Computed values

NbNi2Cu (space group P4/mmm, no. 123); PET-OMat-S (machine-learned potential); ΔHf: 0.05 eV per atom
HfTaGe4 (space group C2/m, no. 12); PET-OMat-S (machine-learned potential); ΔHf: -0.21 eV per atom
Mg3HfZr2Ir3In3 (space group Imm2); rSCAN (remark: doubtful: it includes the strain energy of another functional's geometry); ΔHf: -0.56 eV per atom
HfAuIn (space group F-43m, no. 216); TM; ΔHf: -0.34 eV per atom
Mg3ZnTi2O8 (space group R-3m); PBEsol; ΔHf: -2.75 eV per atom
PtZnAg2 (space group P4mm, no. 99); MS0; ΔHf: -0.18 eV per atom
AgPbSeF (space group P4/nmm, no. 129); PBEsol; ΔHf: -1.03 eV per atom
Mg2CdZn3Se6 (space group P3m1, no. 156); r2SCAN; ΔHf: -1.02 eV per atom
SiSeSF5 (space group Cm, no. 8); r2SCAN+D4 (remark: doubtful: it includes the strain energy of another functional's geometry); ΔHf: -2.30 eV per atom
Li3MgSc4Pt4 (space group P-1, no. 2); r2SCAN; ΔHf: -0.92 eV per atom
Pt2InSn (space group P4/mmm, no. 123); r2SCAN; ΔHf: -0.32 eV per atom
Sr3ZnO4 (space group Cmmm); MACE-MPA-0 (machine-learned potential); ΔHf: -2.38 eV per atom
NaBaBO3 (space group C2/m, no. 12); r2SCAN+D3(BJ); ΔHf: -2.79 eV per atom
K2AuBr4 (space group P4/mmm, no. 123); MS-PBEl; ΔHf: -1.11 eV per atom
Ru3CuSi2 (space group P4/mmm, no. 123); r2SCAN-L (remark: doubtful: it includes the strain energy of another functional's geometry); ΔHf: -0.26 eV per atom
TiAlC2 (space group P4/mmm); RPA@r2SCAN; ΔHf: -0.14 eV per atom
YC8 (space group P6/mmm); PBEsol; ΔHf: -0.05 eV per atom
KAuSe2 (space group P4/mbm, no. 127); PET-OMat-S (machine-learned potential); ΔHf: -0.61 eV per atom
SrCa2Zn (space group P4/mmm, no. 123); OFR2; ΔHf: -0.08 eV per atom
Mg2B2C (space group C2/m); r2SCAN; ΔHf: 0.28 eV per atom
CdHg2Zn2Te5 (space group R3m, no. 160); r2SCAN; ΔHf: -0.40 eV per atom
Sb2Se2Te (space group R-3m, no. 166); r2SCAN+SOC (remark: doubtful: it includes the strain energy of another functional's geometry); ΔHf: -0.17 eV per atom
InGaAlSb3 (space group Cm, no. 8); SOGGA; ΔHf: -0.03 eV per atom
Mo4Rh3Pt (space group Fmm2, no. 42); HSE06 (remark: doubtful: it includes the strain energy of another functional's geometry); ΔHf: -0.28 eV per atom
TaIrAl (space group I4mm, no. 107); r2SCAN; ΔHf: -0.68 eV per atom
Zn3SeTeS (space group Cc, no. 9); PBEsol; ΔHf: -0.61 eV per atom
Si3CGe2 (space group I-4m2, no. 119); MACE-MPA-0 (machine-learned potential) (remark: doubtful: it relaxed to a cell whose proportions differ from the given one's by over 8%); ΔHf: 0.25 eV per atom
W3TiC4 (space group Cmmm, no. 65); MACE-MPA-0 (machine-learned potential); ΔHf: -0.15 eV per atom
PtZn2Ga (space group P4/mmm); WC; ΔHf: -0.34 eV per atom
ZrIr2Ga (space group P4/mmm, no. 123); LDA; ΔHf: -0.72 eV per atom
RbNaSe (space group P4/nmm, no. 129); HSE06; ΔHf: -1.20 eV per atom
Ag2Zn2AlInSe6 (space group P1, no. 1); rVV10 (remark: doubtful: it includes the strain energy of another functional's geometry); ΔHf: -0.52 eV per atom